According to MS1, K4Re2OCl10 (space group Fmmm) (remark: not the ground state) has a largest on-site spin moment of 0.821 μ_B. According to DFT-HSE06, Hf2TiVN4(11-20) surface (space group R-3m) (7.7 Å slab) has a calculated band gap of 0.0 eV. At the DFT-HSE06 level, Ti2V3Cu (space group R-3m) shows a calculated band gap of 0.0 eV. According to DFT-PBEsol, Ca5Au4Ge (space group P4/mmm) (remark: without LO-TO splitting) has a highest-frequency Γ mode without LO–TO splitting of 203 1/cm. At the DFT-HSE06 level, Mg3Sc2SiO8 (space group Cm) shows a formation enthalpy of -3.1 eV/atom. According to r²SCAN+SOC, Hf5Co2Pt (space group Fmmm) has a near-Fermi-level density of states (DOS, window half-width ≈ 0.4 eV) of 0.965 states/eV per atom. According to DFT-r2SCAN, silicon replacing gallium (SiGa) in Ba2Pt5Ga4 (space group Fmmm) (1 in every 12 substituted) has an a of 5.763 Å, a b lattice parameter of 10.34 Å, a c-axis lattice parameter of 15.23 Å, a mean distance between the dopant and its 5 nearest neighbours of 2.439 Å and a volumetric strain based on volume per atom of -0.147 %. At the LAK level, lead replacing gallium (PbGa) (site 2 of 5) in Ga5As4Sb (space group Cm) (1 in every 15 substituted) (remark: doubtful: it includes the strain energy of another functional's geometry) shows a ΔE_sub of 1.6 eV. According to DFT-r2SCAN, Sr2AgCuAs2 (space group P-6m2) has an a of 4.407 Å and a c-axis lattice parameter of 8.460 Å. At the DFT (LDA) level, the neutral oxygen vacancy (VO) in Ru2BiO6 (space group P-31m) (27-site supercell, all Δμ = 0 relative to the elemental phases) (remark: doubtful: it includes the strain energy of another functional's geometry) shows a ΔEf of 3.7 eV. According to DFT-r2SCAN, a (001) film of Ni8Ga2Sb (about 11 Å thick (on the ordered crystal's own axes), with Ru for the outermost Ni) (remark: doubtful) has a work function Φ of 4.4 eV. According to DFT-r2SCAN, PtPdTe4 (space group C2/m) has a formation enthalpy of -0.4 eV/atom. At the rMS-RPBEl level, LaPbO2Cl (space group P2_1/m) shows a calculated width of the largest electronic gap close to EF of 3.474 eV and a calculated energy separation between the highest filled and lowest empty states of 3.474 eV. According to DFT-PBEsol, the neutral indium vacancy (VIn) (next to 1 Al, 4 In and 7 Mg) in Mg5In6Al (space group Immm) (supercell of 36 atoms) has a near-Fermi-level density of states (DOS, window half-width ≈ 0.4 eV) of 0.411 states/eV per atom. According to DFT-PBEsol, RbNaMgO2 (space group C2/c) has an effective mass of electrons of 0.34 mₑ. At the DFT-HSE06 level, Au2Sb(0001) surface (space group P6_3/mmc) (17.1 Å slab) shows a near-Fermi-level density of states (DOS, window half-width ≈ 0.2 eV) of 0.369 states/eV per atom.